N12 run on SrPbMgH6 (space group P3m1) finished: total (electronic + ionic) dielectric constant = 41
PBEsol run on beta-cristobalite-type GeO2 (space group I-42d) finished: total (electronic + ionic) dielectric constant = 5 [experiment: GeO2 (phase not stated): static permittivity 7.44 (in the basal plane, 298 K, infrared)]